Simulation summary

Crystal & Space group & Theory & Result \\
\hline
Cl6K2RbTi & P1, no. 1 & r2SCAN+U+rVV10 & site moments (Ti) 0.84 μB \\
Be22Mo & Fd-3m, no. 227 & r²SCAN & wavelength (dip in reflectance) 690 nm; reflectance (dip in reflectance) 54 % \\
Al8HfMn4 & I4/mmm, no. 139 & r²SCAN & resistivity times mean free path along worst axis 22.4 ×10⁻¹⁶ Ω m²; spin polarisation of current 39 % \\
NpO5Rb4 & I4, no. 79 & r2SCAN+U & field gradient Vzz (Rb) 7.88 ×10²¹ V/m²; field gradient's asymmetry (Rb) 0.71; quadrupole coupling size (Rb) 25.4 MHz; highest NQR line (Rb) 13.7 MHz \\
CaCuAu3 & I4mm & r²SCAN & quadrupole coupling size (Cu) 26.6 MHz; highest NQR line (Cu) 13.3 MHz \\
CaNi2O5 & Pmmn, no. 59 & r2SCAN+U & field gradient Vzz (Ca) 5.32 ×10²¹ V/m²; field gradient's asymmetry (Ca) 0.75; quadrupole coupling size (Ca) 5.24 MHz; highest NQR line (Ca) 1.06 MHz; field gradient Vzz (Ni) 0.97 ×10²¹ V/m²; field gradient's asymmetry (Ni) 0.16 \\
Ag3F7In & Cm, no. 8 & r²SCAN & plasma frequency 0.24 eV; rms Fermi velocity 0.56 ×10⁵ m/s; resistivity times mean free path 522 ×10⁻¹⁶ Ω m²; lowest plasma frequency 0.10 eV; highest plasma frequency 0.31 eV; resistivity times mean free path along best axis 311 ×10⁻¹⁶ Ω m² \\
AgZn2GaSe4 & Pm & r²SCAN & permittivity at 633 nm (ε1) 7.9; permittivity at 633 nm (ε2) 0.83 \\
La8OP3S4 & R-3m, no. 166 & r2SCAN+rVV10 & states at the Fermi level per eV per atom of its element (La 5d) 0.55; states at the Fermi level per eV per atom of its element (La 4f) 0.10; states at the Fermi level per eV per atom of its element (P 3p) 0.070; states at the Fermi level per eV per atom of its element (O 2p) 0.037; states at the Fermi level per eV per atom of its element (S 3p) 0.055 \\
CoO12S3Ti & Cc, no. 9 & r2SCAN+U & field gradient Vzz (Co) 8.16 ×10²¹ V/m²; field gradient's asymmetry (Co) 0.47; quadrupole coupling size (Co) 82.8 MHz; highest NQR line (Co) 17.3 MHz; field gradient Vzz (Ti) -0.75 ×10²¹ V/m²; field gradient's asymmetry (Ti) 0.28 \\
CuN4Na2O12 & P21/c, no. 14 & r2SCAN+U & nearest neighbours (N–O) 1.23 Å; nearest neighbours (Cu–O) 1.96 Å; nearest neighbours (Na–O) 2.36 Å \\
Cs2Cr2USe6 & C2/m & r2SCAN+rVV10 & energy above hull 19 meV/atom; cohesive energy 4.09 eV/atom; density 5.53 g/cm³; formation energy with spin-orbit coupling -1.250 eV/atom \\